Computed values

According to HSE06, tetragonal Sr₂Ir₂AlSi (#99) (-3% (001) biaxial strain) has a volume of 24 Å³ per atom.
According to HSE06, rhombohedral Zn₅SSe₄ (#160) has a density of 4.980 g/cm³, a mean distance to the nearest neighbour of 2.429 Å, a lattice constant a of 3.992 Å, a lattice constant c of 48.91 Å and a mean distance from the Zn site to its 4 nearest neighbours of 2.445 Å.
According to RPA@r2SCAN, cubic Hf₂RuZn (#225) has an energy of formation of -0.4 eV per atom.
According to r2SCAN, trigonal Ba₃SrTa₂O₉ (#164) (biaxially strained by +2.4% in the (101̄0) plane, cell otherwise fixed) (remark: without LO-TO splitting) has a top optical phonon of 811 cm⁻¹.
At the HSE06 level, orthorhombic YAuAg (#63) shows a volume of 22 Å³ per atom.
According to LDA, tetragonal ZrGeSb (#129) has a density of states within about 0.2 eV of the Fermi level of 0.346 states/eV per atom.
According to r2SCAN+D3(BJ)-ATM, monoclinic TiRhCu (#15) (biaxially strained by +4.5% in the (010) plane, cell otherwise fixed) has a density of states within about 0.2 eV of the Fermi level of 0.504 states/eV per atom, an energy relative to the unstrained cell of 69.39 meV/atom and a mean in-plane stress, positive in tension of 15.95 GPa.
According to MACE-MPA-0 (machine-learned potential), rhombohedral MgPb₃Se₃Te (#160) has an energy of formation of -0.6 eV per atom.